Computed values

| formula | space group | case | method | remark | result |
|---|---|---|---|---|---|
| monoclinic GaAl₂PAs₂ | No. 8 | -2.25% biaxial strain parallel to (001), zero out-of-plane strain | PBEsol | - | harmonic mean of the directional hole effective masses 0.238 m_0; energy relative to the unstrained structure 13.47 meV atom⁻¹; average in-plane normal stress (+ tensile, − compressive) -4.436 GPa |
| orthorhombic Ba₂SrHf₃O₉ | No. 38 | same cell size and shape as Ba₂SrTi₃O₉ | vdW-DF-cx | doubtful | harmonic mean of the directional hole effective masses 1.155 m_0 |
| monoclinic ScAl₃N₄ | No. 8 | +2% equibiaxial strain in (100) | r²SCAN | - | harmonic mean of the directional hole effective masses 2.259 m_0; energy relative to the unstrained structure 8.966 meV atom⁻¹; average in-plane normal stress (+ tensile, − compressive) 6.256 GPa |
| YScAl2N4 | Pmm2 | - | LAK | - | harmonic mean of the directional hole effective masses 0.441 m_0 |
| MoTe₂ (molybdenum ditelluride) | - | freestanding sheet, in-plane εxx = εyy = +0.5% | LDA | - | harmonic mean of the directional hole effective masses 0.662 m_0; energy relative to the unstrained structure 0.643 meV atom⁻¹; average in-plane stress (tensile positive) 0.575 N/m |
| tetragonal MgZnO₂ | No. 115 | +2.4% biaxial strain parallel to (001), zero out-of-plane strain | PBE | - | harmonic mean of the directional hole effective masses 0.795 m_0; energy relative to the unstrained structure 10.97 meV atom⁻¹; average in-plane normal stress (+ tensile, − compressive) 5.691 GPa |
| YInGa2O6 | P-3m1 | - | LAK | - | harmonic mean of the directional hole effective masses 2.071 m_0 |
| tetragonal Al₅P₃As₂ | No. 119 | - | PBEsol+D3(BJ) | - | harmonic mean of the directional hole effective masses 0.318 m_0; G_Hill 42.83 GPa; E_VRH 109.6 GPa; second-order elastic constant C11 149.3 GPa; second-order elastic constant C12 35.88 GPa |
| orthorhombic Sn₃GeSe₄ | No. 74 | - | r²SCAN | - | harmonic mean of the directional hole effective masses 0.136 m_0 |
| tetragonal BaCaTi₂O₆ | No. 99 | uniaxially strained by +2% along [110] | MS2 | - | harmonic mean of the directional hole effective masses 1.528 m_0 |
| tetragonal germanium dioxide | - | - | r²SCAN | - | harmonic mean of the directional hole effective masses 1.302 m_0 |
| h-boron nitride | No. 194 | uniaxially strained by -2% along [11-20] | LDA | doubtful | harmonic mean of the directional hole effective masses 0.918 m_0 |
| tetragonal SrAl₂TiO₆ | No. 123 | - | PBEsol | - | harmonic mean of the directional hole effective masses 0.619 m_0 |
| orthorhombic Hf₂ZrMoO₈ | No. 38 | - | TPSS | - | harmonic mean of the directional hole effective masses 1.762 m_0; highest spin moment of any atom 1.712 μB |
| orthorhombic SnSi₅ | No. 44 | - | optB86b-vdW | - | harmonic mean of the directional hole effective masses 0.191 m_0 |
| monoclinic ScGaAl₂N₄ | No. 8 | - | PBE | doubtful | harmonic mean of the directional hole effective masses 2.223 m_0 |
| cubic Al₂AsP | No. 216 | - | PBE | - | harmonic mean of the directional hole effective masses 0.286 m_0 |
| CaSO4 | F-43m | at 3 GPa | PBEsol+D3 | doubtful | harmonic mean of the directional hole effective masses 3.548 m_0 |
| monoclinic MoW₃S₆Se₂ | No. 8 | uniaxially strained by +0.8% along [001] | PBE+D3(BJ) | - | harmonic mean of the directional hole effective masses 0.700 m_0; energy relative to the unstrained structure 0.731 meV atom⁻¹; uniaxial normal stress (compression negative) 1.744 GPa |
| rhombohedral BaSnCl₄ | No. 166 | - | PBEsol | doubtful | harmonic mean of the directional hole effective masses 2.200 m_0 |
| monoclinic Pb₇GeO₈ | No. 8 | - | r²SCAN | doubtful | harmonic mean of the directional hole effective masses 4.262 m_0 |
| tetragonal Li₂TiWO₆ | No. 83 | - | PBEsol | doubtful | harmonic mean of the directional hole effective masses 1.838 m_0 |
| SrCaSTe | R3m | - | rVV10 | - | harmonic mean of the directional hole effective masses 0.406 m_0 |
| rhombohedral MgCdSn₂O₆ | No. 146 | - | PBEsol | - | harmonic mean of the directional hole effective masses 2.179 m_0 |
| tetragonal InAlSb₂ | No. 115 | - | r²SCAN | - | harmonic mean of the directional hole effective masses 0.124 m_0 |
| orthorhombic Sb₂Se₃ (antimony selenide) | No. 62 | +1.5% [010] uniaxial strain, lateral dimensions fixed | LDA | - | harmonic mean of the directional hole effective masses 0.376 m_0 |
| wurtzite magnesium telluride | - | +1.5% equibiaxial strain in (10-10) | PBEsol | - | harmonic mean of the directional hole effective masses 0.491 m_0 |
| Sc2GaAlO6 | P-6m2 | +1.6% uniaxial strain along [0001], other dimensions held | PBE | - | harmonic mean of the directional hole effective masses 1.211 m_0 |
| cubic Li₂S (lithium sulfide) | No. 225 | same cell size and shape as Li₂Se | PBE+D3(BJ) | - | harmonic mean of the directional hole effective masses 0.759 m_0; G_Hill 28.40 GPa; E_VRH 61.45 GPa; second-order elastic constant C11 65.36 GPa; second-order elastic constant C12 4.05 GPa |
| Li2TaNbO6 | R-3 | - | AM05 | - | harmonic mean of the directional hole effective masses 1.841 m_0 |
| trigonal In₃AlN₄ | No. 156 | - | PBEsol | doubtful: the gap is so narrow that the bands may be inverted | harmonic mean of the directional hole effective masses 0.122 m_0 |
| anatase-type tin dioxide | - | -3% equibiaxial strain in (100) | PBEsol | doubtful | harmonic mean of the directional hole effective masses 2.438 m_0 |